DFT results

| Crystal | Symmetry | Theory | Remark | Energy of mixing from Sn and C in the Fd-3m structure [meV/atom] |
|---|---|---|---|---|
| zincblende tin carbide | - | DFT-LDA | doubtful: it includes the strain energy of another functional's geometry | 816.6 |
| SnC7 | P-43m | HSE | doubtful: it includes the strain energy of another functional's geometry | 1394 |